First-principles data

* zirconium tin oxide ZrSnO4 (No. 65): DFT-PBE density 5.934 g/cm³, mean distance to the nearest neighbour 2.095 Å, lattice constant a 6.857 Å, lattice constant b 6.923 Å, lattice constant c 3.230 Å, mean distance from the Zr site to its 6 nearest neighbours 2.105 Å